Simulation summary

Within LDA, perovskite-type BaTiO$_{3}$ incorporating 1 Ga on the Ti sublattice and 1 H in the interstices per 8 formula units (most favorable arrangement found, cell and ions relaxed, space group P1, referred to pseudo-cubic axes a ≤ b ≤ c) (remark: not checked against measurements; includes local shifts around the defects) is found to have an average Ti polar off-centering along a of 0.007 Å, an average b-axis polar displacement of titanium atoms of 0.072 Å and a c component of the average Ti polar displacement of 0.107 Å.
Ruddlesden-Popper Sr5Ti4O13 with 1 Zr for Ti in 2 formula units (stress-free, space group C2, the ideal Ruddlesden-Popper cell's axes a ≤ b) was studied in r2SCAN+rVV10 (remark: not checked against measurements; functionals disagree on whether it's polar; includes local shifts around the defects), where its average Ti polar off-centering along a equals 0.000 Å, its average b-axis polar displacement of titanium atoms equals 0.000 Å, its c component of the average Ti polar displacement equals 0.004 Å and its P$_{ion}$ (formal charges) equals 0.8 μC/cm2.